DFT results

According to DFT-LDA, ZrSnSe₄ in P2/m (cell parameters taken from TiSnSe₄) has a D(E) averaged from about 0.2 eV below to about 0.2 eV above EF of 0.261 states/eV per atom. At the SevenNet-l3i5 (machine-learned potential) level, Zn7S6Se in R3m shows a GH of 28.44 GPa, an E_VRH of 74.93 GPa, an elastic stiffness constant C11 of 114.1 GPa, an elastic stiffness constant C12 of 49.28 GPa, an elastic stiffness constant C13 of 41.56 GPa and an elastic stiffness constant C33 of 122.2 GPa. At the SevenNet-l3i5 (machine-learned potential) level, K₂TaNbO₆ in R3m shows a volume of 13.4 Å3/atom. According to r²SCAN, zinc-blende GaSb has a volume of 28.7 Å3/atom. At the SevenNet-0 (machine-learned potential) level, TaNb3O8 in Cmmm (-1% uniaxial strain along [001]) shows a volume of 12.2 Å3/atom. At the RPBE level, PtPdSi in P4̄3m (remark: doubtful: it includes the strain energy of another functional's geometry) shows an E − E(F4̄3m ordering) of 9.010 meV per atom. According to GGA-PBEsol, Cs2HfCl6 in Fm-3m has a GH of 7.37 GPa, an E_VRH of 18.82 GPa, an elastic stiffness constant C11 of 21.41 GPa, an elastic stiffness constant C12 of 10.38 GPa and an elastic stiffness constant C44 of 8.95 GPa. Experimentally, BN (P63/mmc) has a formation enthalpy of -252.5 kJ/mol, or -1.308 eV/atom (hexagonal, 298 K). According to DFT-LDA, h-BN (initial symmetry P63/mmc) has a ΔHf of -1.55 eV per atom. At the r²SCAN level, In₃GaPSb₂As in Pmm2 (-3% strain applied along the [001] axis) shows an elastic strain energy of 3.963 meV per atom and a stress along the uniaxial loading direction (positive for tension) of -1.397 GPa. According to HSE06@PBE, a sheet of Bi2Sb4Te9 (-2% biaxial strain in its plane) has an E_vac − E_VBM of 5.10 eV. According to r²SCAN, Ga₄Al₂P₃As₃ in P3m1 (+0.5% strain applied along the [112̄0] axis) has a theoretical direct band gap of 1.197 eV. Experiment gives CdSe (P63mc) a band gap of 1.7 eV (hexagonal). According to r²SCAN, wurtzite CdSe has a theoretical band gap Eg of 1.09 eV.